## clean bixbyite Y2O3(111), top Y atom (originally bonded to 5 O) carrying 3 Cl and 1 N2H4 (the surface has 3 H on its O atoms), periodic surface cell, 1.94 nm² in area
r2SCAN+rVV10 results
remark: a state may be metastable
net Bader charge on the Y atom: 2.15 e
total net charge on the ligands (Bader): -2.38 e
displacement of the Y atom toward the vacuum: 0.15 angstrom
shortest Y–surface bond length: 2.07 angstrom
number of unbroken bonds between the Y atom and the surface: 3

## H_ad–Y_Mo complex, free-standing 2H-phase MoS2 single layer
HSE results
remark: the same atoms are lower as another defect; such sites, shapes and spins missed their lab check
Bader charge of the Y atom in charge state 0: 1.78 e
nearest-neighbour H–S distance in charge state 0: 1.34 angstrom
Δz of H above the outermost atomic plane (q = 0): 1.23 angstrom
Bader charge of the H atom in charge state 0: 0.08 e
net spin magnetic moment (q = -1): 1 μ_B
nearest-neighbour Y–S distance in charge state -1: 2.57 angstrom